First-principles data

At the r²SCAN level, Mn4CuAgGa2 (space group Pm) (remark: doubtful: the run may have ended in a false, metastable or unconverged electronic or spin state) shows an electronic density of states near the Fermi level (within about 0.2 eV) of 0.535 states/eV per atom.
At the r²SCAN level, CdAg3 (space group P63/mmc) (+0.75% biaxial strain in the (0001) plane) shows an electronic density of states near the Fermi level (within about 0.2 eV) of 0.249 states/eV per atom, a strain energy of 0.514 meV/atom and an average in-plane normal stress (+ tensile, − compressive) of 0.923 GPa.
At the SCAN level, BeCu2PbTe4 (space group I-4) shows an electronic density of states near the Fermi level (within about 0.2 eV) of 0.247 states/eV per atom.
According to GGA-PBEsol, In4AlPBi4 (space group Imm2) has an electronic density of states near the Fermi level (within about 0.2 eV) of 0.094 states/eV per atom.
At the HSE level, LaHgPb (space group P6_3mc) (constrained to the EuHgPb lattice) shows an electronic density of states near the Fermi level (within about 0.2 eV) of 0.846 states/eV per atom.
According to r²SCAN, zinc nitride (space group Fmmm) has an electronic density of states near the Fermi level (within about 0.2 eV) of 0.061 states/eV per atom.
At the r²SCAN level, TaNbRh6 (space group P4/mmm) shows an electronic density of states near the Fermi level (within about 0.2 eV) of 0.490 states/eV per atom.
At the mBEEF level, ScNiGa5 (space group P4/mmm) shows an electronic density of states near the Fermi level (within about 0.2 eV) of 0.354 states/eV per atom.
At the LDA level, iodine (space group I4/mmm) (at 2 GPa) shows an electronic density of states near the Fermi level (within about 0.2 eV) of 0.483 states/eV per atom and a mean Fermi velocity ⟨v_F⟩ of 12.63 10⁵ m/s.
At the r²SCAN level, Pt5CuP (space group P4/mmm) ((001) in-plane biaxial strain of -0.75%) shows an electronic density of states near the Fermi level (within about 0.2 eV) of 0.692 states/eV per atom, a strain energy of 1.747 meV/atom and an average in-plane normal stress (+ tensile, − compressive) of -2.698 GPa.
At the HSE level, In3AsSb2 (space group Cm) (+1.6% strain applied along the [010] axis) shows an electronic density of states near the Fermi level (within about 0.2 eV) of 0.337 states/eV per atom.
At the GGA-PBEsol level, NaFe2Sb2 (space group I4/mmm) (+0.8% strain applied along the [100] axis) shows an electronic density of states near the Fermi level (within about 0.2 eV) of 0.494 states/eV per atom, a spin polarisation near the Fermi level of 4.07 %, a highest spin magnetic moment among all atomic sites of 2.057 μB, a strain energy of 0.040 meV/atom and a tension-positive uniaxial stress of 0.122 GPa.
According to revTPSS, trinickel tetrasulfide (space group C2/m) (constrained to the Ni3Se4 lattice) has an electronic density of states near the Fermi level (within about 0.2 eV) of 0.705 states/eV per atom.
At the MS0 level, Ta2Mo5 (space group R-3m) shows an electronic density of states near the Fermi level (within about 0.2 eV) of 0.445 states/eV per atom.
According to r2SCAN+SOC, La4Au3Ge (space group Pmm2) has an electronic density of states near the Fermi level (within about 0.2 eV) of 0.832 states/eV per atom.
According to GGA-PBEsol, NiFe2Se4 (space group C2/m) ((001) in-plane biaxial strain of -2.25%) has an electronic density of states near the Fermi level (within about 0.2 eV) of 0.762 states/eV per atom, a spin polarisation near the Fermi level of -0.72 %, a highest spin magnetic moment among all atomic sites of 0.720 μB, a strain energy of 9.944 meV/atom and an average in-plane normal stress (+ tensile, − compressive) of -4.691 GPa.
According to HSE, Sc2CoRh3Sn2 (space group Fmmm) (+3% strain applied along the [100] axis) has an electronic density of states near the Fermi level (within about 0.2 eV) of 0.368 states/eV per atom.
According to r²SCAN, BaPdF5 (space group Immm) ((001) in-plane biaxial strain of +0.5%) has an electronic density of states near the Fermi level (within about 0.2 eV) of 0.088 states/eV per atom, a strain energy of 0.172 meV/atom and an average in-plane normal stress (+ tensile, − compressive) of 0.817 GPa.
At the r²SCAN level, LaNi4Al2 (space group I4/mmm) shows an electronic density of states near the Fermi level (within about 0.2 eV) of 0.599 states/eV per atom.
At the rVV10 level, Nb2S2SeTe (space group Pm) (on the lattice of Ti2S2SeTe) shows an electronic density of states near the Fermi level (within about 0.2 eV) of 0.759 states/eV per atom.
At the GGA-PBEsol level, Fe4MnPd3 (space group P4/mmm) shows an electronic density of states near the Fermi level (within about 0.2 eV) of 0.745 states/eV per atom, a spin polarisation near the Fermi level of -4.88 % and a highest spin magnetic moment among all atomic sites of 2.966 μB.
According to LDA (VWN), Pt4Cu3Al (space group I4/mmm) has an electronic density of states near the Fermi level (within about 0.2 eV) of 0.391 states/eV per atom.
According to LDA (VWN), Mn3Al2Si (space group Cmmm) has an electronic density of states near the Fermi level (within about 0.2 eV) of 0.627 states/eV per atom, a spin polarisation near the Fermi level of -39.85 % and a highest spin magnetic moment among all atomic sites of 1.971 μB.
At the HSE level, Ag2Sn5 (space group C2/m) shows an electronic density of states near the Fermi level (within about 0.2 eV) of 0.352 states/eV per atom.
According to v2-sregTM, Zr8V (space group I4/mmm) ((001) in-plane biaxial strain of +3%) has an electronic density of states near the Fermi level (within about 0.2 eV) of 1.552 states/eV per atom.
At the MS2 level, nickel monosilicide (space group Pmmn) shows an electronic density of states near the Fermi level (within about 0.2 eV) of 0.258 states/eV per atom and a mean Fermi velocity ⟨v_F⟩ of 5.943 10⁵ m/s.
According to rev-vdW-DF2, PtTa2Te6 (space group C2/m) (at 1 GPa) has an electronic density of states near the Fermi level (within about 0.2 eV) of 0.415 states/eV per atom.
At the r²SCAN level, WInO4 (space group Cmmm) shows an electronic density of states near the Fermi level (within about 0.2 eV) of 0.183 states/eV per atom.
At the AM05 level, CuSiP2 (space group I-42d) shows an electronic density of states near the Fermi level (within about 0.2 eV) of 0.547 states/eV per atom.
At the WC level, WPt4Ag3 (space group I4/mmm) shows an electronic density of states near the Fermi level (within about 0.2 eV) of 0.544 states/eV per atom.
According to vdW-DF-cx, HfNiSi3 (space group P2/m) ((100) in-plane biaxial strain of +1.6%) has an electronic density of states near the Fermi level (within about 0.2 eV) of 0.204 states/eV per atom.
According to rev-vdW-DF2, Mo2TiS2Se4 (space group P-3m1) (constrained to the Hf2TiS2Se4 lattice) has an electronic density of states near the Fermi level (within about 0.2 eV) of 0.557 states/eV per atom.